gas-phase reaction Hf(N(CH3)2)4 → Hf(CH3NCH2)(N(CH3)2)2 + HN(CH3)2
functional: transition-state theory on PBE0-D3(BJ) with Lindemann falloff
remark: the same calculation in ωB97M-V missed its lab check on main-group rates; the saddle lies below the separated products
log10 of an upper bound on the rate constant in s⁻¹ (300 °C, in 100 Pa of N2): -3.6

gas-phase reaction SiBr2Cl2 → SiBr2Cl + Cl
functional: a collision-limit estimate on r2SCAN-D4//PBE0-D3(BJ) with Lindemann falloff
remark: not checked against measurements
log10 of an upper bound on the rate constant in s⁻¹ (300 °C, in 100 Pa of N2): -22.3

gas-phase reaction WH2Cp2 → WH2Cp + Cp
functional: a collision-limit estimate on ωB97M(2)//PBE0-D3(BJ) with Lindemann falloff
remark: not checked against measurements; far from the other functionals; a ground state's spin is unsure; the products need a change of spin
log10 of an upper bound on the rate constant in s⁻¹ (300 °C, in 100 Pa of N2): -30.5

gas-phase reaction SiH3Br → SiH2Br + H
functional: a collision-limit estimate on ωB97M(2)//PBE0-D3(BJ) with Lindemann falloff
remark: not checked against measurements
log10 of an upper bound on the rate constant in s⁻¹ (300 °C, in 100 Pa of N2): -20.6

gas-phase reaction SiBr2(CH3)2 → SiBr(CH3)2 + Br
functional: a collision-limit estimate on ωB97M(2)//PBE0-D3(BJ) with Lindemann falloff
remark: not checked against measurements
log10 of an upper bound on the rate constant in s⁻¹ (300 °C, in 100 Pa of N2): -19.8

the gas-phase reaction Si2Cl6 → SiCl2SiCl3 + Cl
functional: a collision-limit estimate on ωB97M(2)//PBE0-D3(BJ) with Lindemann falloff
remark: not checked against measurements
log10 of an upper bound on the rate constant in s⁻¹ (300 °C, in 100 Pa of N2): -22.9

gas-phase reaction AlH2(CH3CH(CH3)O) → AlH2 + CH3CH(CH3)O
functional: a collision-limit estimate on ωB97M(2)//PBE0-D3(BJ) with Lindemann falloff
remark: not checked against measurements
log10 of an upper bound on the rate constant in s⁻¹ (300 °C, in 100 Pa of N2): -26.3

the gas-phase reaction AlH2(acac) → AlH2 + acac, acac: acetylacetonate
functional: a collision-limit estimate on CCSD(T)//PBE0-D3(BJ) with Lindemann falloff
remark: not checked against measurements
log10 of an upper bound on the rate constant in s⁻¹ (300 °C, in 100 Pa of N2): -31.8

gas-phase reaction MoO2(acac)2 → MoO(acac)2 + O, acac: acetylacetonate
functional: a collision-limit estimate on CCSD(T)//PBE0-D3(BJ) with Lindemann falloff
remark: not checked against measurements; a ground state's spin is unsure; the products need a change of spin
log10 of an upper bound on the rate constant in s⁻¹ (300 °C, in 100 Pa of N2): -30.8

gas-phase reaction Ir(CH2CHCHCH2)Cp → Ir(CH2CHCHCH)Cp + H
functional: a collision-limit estimate on r2SCAN-D4//PBE0-D3(BJ) with Lindemann falloff
remark: not checked against measurements
log10 of an upper bound on the rate constant in s⁻¹ (300 °C, in 100 Pa of N2): -18.4

gas-phase reaction cyclo[C(CH2CH3)CH2CH2CHCHCH] → cyclo[C(CH2)CH2CH2CHCHCH] + CH3
functional: a collision-limit estimate on r2SCAN-D4//PBE0-D3(BJ) with Lindemann falloff
remark: not checked against measurements
log10 of an upper bound on the rate constant in s⁻¹ (300 °C, in 100 Pa of N2): -3.2

gas-phase reaction CH3CH2C(O)CHCHCCH → CHCCHCHCO + C2H5
functional: a collision-limit estimate on ωB97M-V//PBE0-D3(BJ) with Lindemann falloff
remark: not checked against measurements
log10 of an upper bound on the rate constant in s⁻¹ (300 °C, in 100 Pa of N2): -8.0

gas-phase reaction Al(CH3)2I → Al(CH3)2 + I
functional: a collision-limit estimate on ωB97M(2)//PBE0-D3(BJ) with Lindemann falloff
remark: not checked against measurements
log10 of an upper bound on the rate constant in s⁻¹ (300 °C, in 100 Pa of N2): -17.1

gas-phase reaction ZrBr3 → ZrBr2 + Br
functional: a collision-limit estimate on CCSD(T)//PBE0-D3(BJ) with Lindemann falloff
remark: not checked against measurements; a ground state's spin is unsure
log10 of an upper bound on the rate constant in s⁻¹ (300 °C, in 100 Pa of N2): -26.4

gas-phase reaction Al(N(CH3)2)2(CH3) → Al(N(CH3)2)2 + CH3
functional: a collision-limit estimate on ωB97M-V//PBE0-D3(BJ) with Lindemann falloff
remark: not checked against measurements
log10 of an upper bound on the rate constant in s⁻¹ (300 °C, in 100 Pa of N2): -15.5

the gas-phase reaction NbF5 → NbF4 + F
functional: a collision-limit estimate on r2SCAN-D4//PBE0-D3(BJ) with Lindemann falloff
remark: not checked against measurements
log10 of an upper bound on the rate constant in s⁻¹ (300 °C, in 100 Pa of N2): -30.9